elemental silicon, Mo substitutional (Mo_Si), charge 0, spin 1, about Td symmetry, nucleus: Si with 3 Si at 2.35 Å and 1 Mo at 2.45 Å, 2.45 Å from the atom with the most spin, mean of 4 alike; PBEsol on HSE06 geometries (remark: the isotropic part lacks core polarization); ²⁹Si a_iso 25.6 MHz; anisotropic part b of the silicon-29 hyperfine interaction (where A∥ = a + 2b) 0.90 MHz